We ran r²SCAN on an O atom (bonded to 1 Ga and 3 Zn at 1.90 to 2.16 Å) in a-InGaZnO4 obtained at a quenching rate of 270 K ps⁻¹ (defect-free, quenched sample 1) (remark: such values missed their lab check; a learned potential made the glass) and found that its ¹⁷O QCC (C_Q) is -4.43 MHz and its quadrupole asymmetry parameter η is 0.52.